Q: What does PBEsol+DMFT give for Ta3W2Ti in No. 123?
A: The max. long-lived d moment (PM state) is 0.244 μB, the largest unscreened (instantaneous) d-shell local moment is 1.633 μB and the mass enhancement m*/m is 1.071.